DFT results

One O atom captured by the Si monovacancy in zirconium disilicide (space group Cmcm, No. 63) (energetically most favorable Si site, O adjacent to 1 Si and 2 Zr) was studied in RPBE on rescaled r²SCAN geometries (remark: not checked against measurements), where its ZPE-uncorrected E_bind(O_i–vacancy) with attraction taken as positive equals 1.14 eV and its Eb(O–vacancy) for interstitial O (positive = bound, incl. r²SCAN ZPE) equals 1.16 eV.